Hf₄PdGa in P4/mcc, no. 124 was studied in r2SCAN, where its atomic volume equals 19.6 Å^3/atom.
K₂CaYbBi₂ in P4̄m2, no. 115 was studied in r²SCAN+rVV10, where its atomic volume equals 39.6 Å^3/atom.
SrCa₂Ga in Cmcm, no. 63 was studied in r2SCAN, where its atomic volume equals 35.5 Å^3/atom.
Within r2SCAN, Fe₆GaAl₅ in Cmmm, no. 65 is found to have an atomic volume of 12.8 Å^3/atom.